Computed values

Compound, Space group, Method, Shortest P–O distance [angstrom], Shortest Ti–O distance [angstrom], Shortest Fe–O distance [angstrom], Shortest Sr–O distance [angstrom]
rhombohedral FeO12P3SrTi, R3c, r2SCAN+U, 1.51, 1.91, 1.94, 2.53